DFT (r2SCAN) predicts that MnO (space group R3m) has a net magnetization of 0.00 Bohr magnetons per atom. AM05 gives InCo (space group Pm-3m) a net magnetization of 0.12 Bohr magnetons per atom. DFT (r2SCAN) gives Sr2MnO3 (space group Immm) a net magnetization of 0.57 Bohr magnetons per atom. DFT (r2SCAN) predicts that TiCoGe (space group P-62m) (-2.4% uniaxial strain along [11-20]) has a net magnetization of 0.17 Bohr magnetons per atom. DFT (r2SCAN) predicts that RhBaAsO6 (space group P312) (lattice fixed to that of BaRhSbO6) has a net magnetization of 0.22 Bohr magnetons per atom. DFT (r2SCAN) gives CoNiB (space group Fmmm) a net magnetization of 0.48 Bohr magnetons per atom. r²SCAN+SOC predicts that RuMn2Ti2 (space group R-3m) (remark: doubtful) has a net magnetization of 0.93 Bohr magnetons per atom. HSE12 gives Ba2SrMn2O8 (space group R-3m) a net magnetization of 0.31 Bohr magnetons per atom. DFT (LDA) predicts that GaMn (space group Cmcm) has a net magnetization of 1.30 Bohr magnetons per atom. DFT-PBEsol predicts that Ni2Nb (space group P6/mmm) (lattice fixed to that of MoNi2) has a net magnetization of 0.00 Bohr magnetons per atom. hybrid DFT (HSE06) gives FeMn2Ge3 (space group Cmmm) a net magnetization of 1.63 Bohr magnetons per atom. DFT-PBEsol gives MnCd2O3 (space group P63mc) (remark: not the ground state) a net magnetization of 0.80 Bohr magnetons per atom. hybrid DFT (HSE06) gives Mg3VO4 (space group P2/c) (-1.2% biaxial strain in the (100) plane) a net magnetization of 0.00 Bohr magnetons per atom. DFT (LDA) gives Na2CrSnI6 (space group R3) a net magnetization of 0.40 Bohr magnetons per atom. DFT (r2SCAN) predicts that AuAg2Ti (space group I4/mmm) (remark: doubtful: it relaxed to a cell whose proportions differ from the given one's by over 8%) has a net magnetization of 0.34 Bohr magnetons per atom. As measured, unstrained Au2Mn (I4/mmm) has a saturation moment per atom of 1.16 μB (in a saturating field, field-induced ferromagnetic state, above 20 kOe). DFT (r2SCAN) predicts that Au2Mn (space group Immm) (lattice fixed to that of MnPt2) has a net magnetization of 1.38 Bohr magnetons per atom.